DFT results

PBEsol gives PtS [P42/mmc] (-2.4% biaxial strain in the (110) plane, other dimensions held) (remark: without LO-TO splitting) a top zone-centre optical mode of 518 cm-1.
PET-MAD-S 1.6 (machine-learned potential) predicts that Al3Ga3N5As [No. 156] has an elastic constant C44 of 76.76 GPa, a Hill-averaged Poisson ratio of 0.281, a Vickers hardness predicted by an empirical model of 12.24 GPa, an isotropic aggregate V_P of 7.400 km/s, a transverse elastic wave velocity in the polycrystal of 4.083 km/s and a Debye temperature from elastic constants of 585.6 K.
LDA gives NbSi [Cmcm] a near-Fermi-level density of states (DOS, window half-width ≈ 0.2 eV) of 0.547 states/eV per atom and a Fermi velocity averaged over the Fermi surface of 5.123 10⁵ m/s.
HSE06 gives Sn4NiPd2 [No. 166] a calculated band gap E_g of 0.00 eV.